Calculations on Hf6W3Pd2Au (Cmmm) with DFT-r2SCAN yield a mean distance from Au to its 8 nearest neighbours of 2.928 Å.
Calculations on Ca2Ag3Au3Ga4 (Imm2) with DFT-r2SCAN yield a mean distance from Au to its 8 nearest neighbours of 2.813 Å.
Calculations on Hf3AgAu2Zn6 (Immm) with DFT-PBEsol yield a mean distance from Au to its 8 nearest neighbours of 2.732 Å.